First-principles data

tetragonal Sn2ThN (space group P4/nmm, no. 129)
functional: r2SCAN+rVV10
free-carrier plasma frequency along the direction where it is highest: 4.53 eV
ħω_p,max − ħω_p,min: 2.91 eV

tetragonal HfPo (space group P4/nmm, no. 129)
functional: r2SCAN+D4
free-carrier plasma frequency along the direction where it is highest: 2.57 eV
ρλ: 26.7 10⁻¹⁶ Ω m²
best-axis ρλ product: 22.9 10⁻¹⁶ Ω m²
ρλ along the worst axis: 39.7 10⁻¹⁶ Ω m²

hexagonal NiP (space group P6_3/mmc, no. 194)
functional: r²SCAN
free-carrier plasma frequency along the direction where it is highest: 6.83 eV
ρλ: 9.3 10⁻¹⁶ Ω m²
best-axis ρλ product: 8.3 10⁻¹⁶ Ω m²
ρλ along the worst axis: 9.9 10⁻¹⁶ Ω m²
root-mean-square Fermi speed ⟨v_F²⟩^(1/2): 7.64 10⁵ m/s
ħω_p,c: 6.83 eV

tetragonal RuMg2Y2 (space group I4/mmm, no. 139)
functional: r2SCAN+rVV10
free-carrier plasma frequency along the direction where it is highest: 5.13 eV
ħω_p,max − ħω_p,min: 1.04 eV

monoclinic Nb4CaNa3O12 (space group Pm, no. 6)
functional: r2SCAN+rVV10
free-carrier plasma frequency along the direction where it is highest: 2.90 eV